F2KO2P (210) (Pnma), terminated by F over OF
functional: r²SCAN
filled surface states above valence top: 0.18 eV
tensile surface stress averaged over directions: 0.2 N/m

Al20Cr2La (111) (Fd-3m), terminated by 3 Al over CrAl3
functional: r²SCAN
work function: 4.4 eV

Ga2Te3 (010) (Cc), terminated by GaTe2 over Te, from the bulk band edges
functional: HSE06
electron affinity: 3.8 eV

FeTa8 (101) (I4/mmm), terminated by 3 Ta over Ta2Fe
functional: r²SCAN
tensile surface stress averaged over directions: 2.3 N/m